First-principles data

formula  symmetry  theory  density [g/cm³]  mean distance to the nearest neighbour [Å]  lattice constant a [Å]  lattice constant c [Å]  mean distance from the W site to its 9 nearest neighbours [Å]
WSiAs  P4/nmm  DFT-r2SCAN  10.30  2.565  3.472  7.675  2.644